DFT results

## reaction CH3CH2OH* + Cl* → CH3CH2O* + HCl* on Ir(111) precovered with 7.8 Cl per nm², supercell area of 1.03 nm²
rev-vdW-DF2 results
remark: not checked against measurements; the layer rearranges into a higher form than its reference, and a lower one may exist; the search may have missed a lower arrangement of the layer
reaction energy (each species adsorbed separately): 0.95 eV